Computed values

Within DD-PBE0 on HSE06 geometries, the point defect Cr_{Ti} in rutile titanium dioxide (charge 0, spin 1, about C2 symmetry, nucleus: Ti with 6 O at 1.92 to 2.05 Å, 3.52 Å from the atom with the most spin, mean of 4 alike) (remark: hardly checked against measurements for such a metal) is found to have an isotropic part of the ⁴⁷Ti hyperfine tensor of -0.71 MHz and a ⁴⁷Ti anisotropic hyperfine coupling b (A∥ = a + 2b) of -0.18 MHz.